{"compound": "SiC", "space_group": "P6₃mc, no. 186", "system": "substitutional V on the Si site at the (4,4) quadruple Shockley stacking fault on the (0001) plane, 4H stacking, Zhdanov indices ordered towards the Si face, total charge +1 e", "method": "PBEsol on rescaled r2SCAN geometries (VASP)", "remark": "not checked against measurements; uncertain by about 0.01 eV from the potential step across the fault", "energy change on moving the guest from a bulk cubic site on its lower-energy side of the polar fault to the site nearest the fault plane (negative if bound) [eV]": 0.105, "energy change on moving the guest from a bulk cubic site on its lower-energy side of the polar fault to the lowest-energy site near the fault (negative if bound) [eV]": 0.057}